Ta$_{6}$CrMo$_{5}$ (Immm, #71)
functional: HSE12
density of states within about 0.4 eV of the Fermi level: 0.655 states/eV per atom

dicobalt boride (Co$_{2}$B) (I4/mcm, #140), uniaxial [110] strain of +1%
functional: PBEsol
magnetic moment: 0.6 μB per atom
measured: unstrained Co2B (Al2Cu type, I4/mcm): saturation moment per atom = 0.507 μB (bulk magnetic measurements)

rubidium lead trichloride (RbPbCl$_{3}$) (R$\bar{3}$, #148), -0.8% isotropic strain within the (11$\bar{2}$0) plane
functional: SevenNet-0+D3(BJ) (machine-learned potential)
energy relative to the unstrained cell: 0.128 meV/atom
mean in-plane stress, positive in tension: -0.083 GPa

TaW$_{2}$B$_{4}$ (Immm, #71), shear strain of +1.12% between the [100] and [010] directions
functional: PBEsol
density of states within about 0.2 eV of the Fermi level: 0.306 states/eV per atom
energy relative to the unstrained cell: 1.020 meV/atom
shear stress: 2.993 GPa

K$_{2}$TlPO$_{4}$ (Imm2, #44), +1.5% biaxial strain parallel to (001), zero out-of-plane strain
functional: HSE06
calculated band gap: 5.0 eV

Ti$_{2}$CrCN$_{2}$ (Fmm2, #42), external pressure of 8 GPa
functional: N12-SX
largest spin moment on one atom: 2.323 μB

C4H4O2 (P-1), at 2 GPa
functional: rVV10
remark: doubtful
hole mass (harmonic mean over directions): 2.298 m_e

C$_{8}$H$_{6}$N$_{2}$O$_{2}$Se$_{4}$ (P$\bar{1}$, #2)
functional: rVV10
volume: 13 Å³ per atom